Simulation summary

compound & space group & system & functional & result \\
\hline
WGe2 & I4/mmm & +1% biaxial strain in the (100) plane, other dimensions held & CHGNet 0.3.0 (machine-learned potential) & energy relative to the unstrained cell 4.293 meV/atom; mean in-plane stress, positive in tension 3.835 GPa \\
GeSSe & - & free-standing 2D crystal, both in-plane lattice constants changed by +0.8% & RPBE+D3 & energy relative to the unstrained cell 1.431 meV/atom; mean in-plane stress, positive in tension 0.793 N/m \\
K2NiF4-type RuSr₂O₄ & - & -2.4% (001) biaxial strain, out-of-plane dimension fixed & SevenNet-l3i5 (machine-learned potential) & energy relative to the unstrained cell 14.57 meV/atom; mean in-plane stress, positive in tension -7.595 GPa \\
In3Ga5Se8 & - & sheet, +2% biaxial strain in its plane & SevenNet-l3i5 (machine-learned potential) & energy relative to the unstrained cell 6.058 meV/atom; mean in-plane stress, positive in tension 1.400 N/m \\